Simulation summary

* D022 VPt3 (I4/mmm), (112) facet, VPt3 termination above VPt3: r²SCAN electron work function 5.16 eV
* LuBiO2 (R-3m), (0001) facet, O termination above Lu: r²SCAN electron work function 7.02 eV
* inverse Heusler Fe2NiGa, (111) facet, Fe termination above Ga: r²SCAN electron work function 3.69 eV
* α-La3Al11, (123) facet, 2 Al termination above Al: r²SCAN electron work function 3.83 eV
* Ti3S4 (P63/m), (10-10) surface, ending in S over S and TiS: r²SCAN electron work function 4.71 eV
* DyCoC (P42/mmc), (101) facet, Dy termination above CoC2: r²SCAN electron work function 2.70 eV
* Y4ON3 (Pm-3m), (210) facet, half a plane of Y2N2 termination above Y2ON: r²SCAN electron work function 2.21 eV
* Sr8Rh5 (Pm-3m), (111) facet, half a plane of Rh termination above 4 Sr: r²SCAN electron work function 2.39 eV
* ZrRh4Zn2Ga (P4/mmm), (101) facet, half a plane of Rh termination above Rh and ZrGa: r²SCAN electron work function 4.24 eV
* Ti5NbC5 (C2/m), (001) facet, half a plane of Ti termination above TiC: r²SCAN electron work function 3.11 eV
* Sr2Pt4Ga3Al (P-4m2), (101) facet, 2 Sr termination above PtAl: r²SCAN electron work function 2.16 eV
* Mg3Mo2Al18 (Fd-3m), (100) surface, ending in 2 Al over 4 Al (out of MgAl4) and 2 Al: r²SCAN electron work function 4.57 eV